Experiment gives LiBeAs (ZrSiS type, P4/nmm) a density of 3.41 g/cm³ (single crystal). When LiBeAs [#62] is calculated with HSE06, the calculated Eg (direct) is 2.29 eV, the crystallographic density Dx is 3.66 g/cm3 and the E_compound − E_competing phases is 19 meV per atom.
We ran HSE06 on Rb3AuPb4H2 [#8] and found that its calculated Eg (direct) is 0.59 eV.